{"formula": "CsCNS", "sg": "Pnma, No. 62", "case": "gallium substituting for carbon (Ga_C), sublattice concentration 1/8", "xc": "HSE06@PBE", "theoretical gap between filled and empty levels [eV]": 2.110, "net spin moment of the cell [μB]": 1, "largest spin moment on one atom [μB]": 0.286}
{"formula": "TaSiC2", "sg": "R3m, No. 160", "xc": "DFT (PBEsol)", "energy of formation [eV per atom]": 0.09}
{"formula": "Sc2AlN3(10-10) surface", "sg": "P-3m1, No. 164", "case": "10.7 Å thick film", "xc": "DFT (PBE)", "ionization potential [eV]": 3.90}
{"formula": "1T-HfSe2", "case": "sheet, 3 layers thick", "xc": "DFT (LDA)", "ionization potential [eV]": 5.53}
{"formula": "CSi3", "sg": "R-3, No. 148", "xc": "PET-MAD-S 1.6 (machine-learned potential)", "volume [Å³ per atom]": 13.4}
{"formula": "Al5P2As3(100) surface", "sg": "Imm2, No. 44", "case": "5.9 Å thick film", "xc": "HSE06@PBE", "ionization potential [eV]": 5.85}
{"formula": "Be2Mn", "sg": "P6_3/mmc, No. 194", "xc": "DFT (PBEsol)", "density of states within about 0.4 eV of the Fermi level [states/eV per atom]": 0.629}
{"formula": "BeTiB(11-20) surface", "sg": "P-6m2, No. 187", "case": "6.6 Å thick film", "xc": "DFT (LDA)", "density of states within about 0.2 eV of the Fermi level [states/eV per atom]": 0.784}